* InGaZnO$_4$ (amorphous), O atom (neighbours In at 2.07 Å (which has 6 O), In at 2.12 Å (6 O), In at 2.21 Å (6 O)), pristine structure from quench run 6, 1 eV line broadening, absolute energy scale set by the measured peak of ZnO: LAK with a full core hole on r2SCAN geometries (remark: such values missed their lab check; a learned potential made the glass) oxygen K-edge photoabsorption onset (defined by σ reaching 0.25 Mb) 531.25 eV, intensity-weighted mean energy of the O K-edge absorption (528–548 eV) 537.85 eV, energy of the 1st of 2 peaks in the oxygen K-edge X-ray absorption spectrum 533.1 eV, O K-edge NEXAFS peak energy (2nd peak out of 2) 537.2 eV